Computed values

amorphous Ta2O5 with 4.7 OH per 100 Å² of surface, HfCl4 adsorbed, 1.27 nm² supercell by rev-vdW-DF2//r2SCAN+rVV10 (remark: not checked against measurements; one patch of a glass that a learned potential made; the slab has a lower form) → molecular E_ads, negative for exothermic adsorption -1.84 eV
bare TiN(100), diethylzinc adsorbed, 1.16 nm² cell by RPBE//r2SCAN+rVV10 (remark: not checked against measurements) → molecular E_ads, negative for exothermic adsorption 0.34 eV
dried a-SiO2 with strained, exposed Si sites and 1.4 free OH/nm², MoOCl4 adsorbed, 1.45 nm² supercell by HSE06-D3(BJ)//r2SCAN+rVV10 (remark: not checked against measurements; one patch of a glass that a learned potential made; the slab has a lower form) → molecular E_ads, negative for exothermic adsorption -0.92 eV
aminated (001) facet of monoclinic HfO2 with bridge sites occupied by NH2 at 3.8 groups/nm² and OH at 3.8 groups/nm², butanethiol adsorbed, 1.06 nm² supercell by rev-vdW-DF2//r2SCAN+rVV10 (remark: not checked against measurements; the slab has a lower form) → molecular E_ads, negative for exothermic adsorption -0.69 eV
clean Mo(110), H2 adsorbed on a full inhibitor layer of diethyl sulfide (bound by Et2S → C2H5S* + C2H5*; 2.6 per nm²), 1.54 nm² supercell by optB88-vdW//r2SCAN+rVV10 (remark: r2SCAN+rVV10 missed its lab check on layers' densities and losses; the reference surface relaxed to a lower form) → molecular E_ads, negative for exothermic adsorption -0.09 eV
amorphous Si3N4 with 4.3 NH2 and 4.3 NH per nm², tetraisopropoxohafnium adsorbed on a full inhibitor layer of acetic acid (bound by AcOH + NH2* → C2H3O2* + NH3; 4.3 per nm²), less one molecule per cell,, 1.16 nm² cell by optB88-vdW//r2SCAN+rVV10 (remark: not checked against measurements; crowded by its periodic images; one patch of a glass that a learned potential made; the slab has a lower form) → molecular E_ads, negative for exothermic adsorption -1.66 eV
clean Ru(0001), (dimethylamino)dimethyl(3,3,3-trifluoropropyl)silane adsorbed, 1.01 nm² supercell by RPBE//r2SCAN+rVV10 (remark: not checked against measurements) → molecular E_ads, negative for exothermic adsorption 0.92 eV
amorphous TiO2 with 4.1 OH per 100 Å² of surface, H2O adsorbed on a full inhibitor layer of aniline (bound by aniline + OH* → C6H6N* + H2O; 2.7 per nm²), 1.46 nm² supercell by optB88-vdW//r2SCAN+rVV10 (remark: r2SCAN+rVV10 missed its lab check on layers' densities and losses; one patch of a glass that a learned potential made) → molecular E_ads, negative for exothermic adsorption -0.69 eV
clean W(110), bis(tert-butylimido)bis(dimethylamido)molybdenum adsorbed on a full inhibitor layer of acetylacetone (enol) (bound by Hacac → C5H7O2* + ½ H2; 2.7 per nm²), less one molecule per cell,, 1.48 nm² supercell by rev-vdW-DF2//r2SCAN+rVV10 (remark: not checked against measurements; the inhibitors move aside, over an unknown barrier) → molecular E_ads, negative for exothermic adsorption -0.19 eV
bare Cu(111), (cyclopentadienyl)tris(dimethylamido)hafnium adsorbed on a full inhibitor layer of 3-hexyne (bound by hexyne → C6H9* + ½ H2; 2.7 per nm²), 1.48 nm² cell by rev-vdW-DF2//r2SCAN+rVV10 (remark: not checked against measurements; the inhibitors move aside, over an unknown barrier) → molecular E_ads, negative for exothermic adsorption -0.72 eV
amorphous Al2O3 with 7.2 OH per 100 Å² of surface, bis(cyclopentadienyl)dihydridomolybdenum adsorbed on a full inhibitor layer of acetylacetone (enol) (bound by Hacac + OH* → C5H7O2* + H2O; 3.6 per nm²), 1.11 nm² supercell by HSE06-D3(BJ)//r2SCAN+rVV10 (remark: not checked against measurements; one patch of a glass that a learned potential made; the slab has a lower form) → molecular E_ads, negative for exothermic adsorption -0.67 eV